First-principles data

SCAN predicts that Na2BaSiS4 (space group I-42m) has a volume of 24.4 A^3/atom.
DFT (LDA) gives SnPb2CaTe4 (space group P4/mmm) ((001) biaxial strain, ε = +2.4%) a volume of 32.9 A^3/atom.